Simulation summary

hybrid DFT (HSE06) predicts that Hf2ZrNiPd3As4 (space group Pm) has a theoretical E$_{g}$^SOC of 0.00 eV. DFT (r2SCAN) predicts that Ni$_{12}$IrPt$_{3}$ (space group P4/mmm, No. 123) has a theoretical E$_{g}$^SOC of 0.00 eV. hybrid DFT (HSE06) predicts that Sn2Se2S (space group Cmc21) has a theoretical E$_{g}$^SOC of 0.00 eV. r2SCAN+rVV10 predicts that Ba2PdUS5 (space group Cmc21, no. 36) has a theoretical E$_{g}$^SOC of 0.00 eV.